DFT results

Q: What does r2SCAN give for cubic CaO (No. 225) (in tension along [100], other stresses relaxed) (remark: past the first instability in r2SCAN)?
A: The shortest Ca–O bond length at peak stress among bonds present in the unstrained crystal is 2.34 Å and the max. Ca-O interatomic distance at max. stress (zero-strain neighbor list) is 2.82 Å.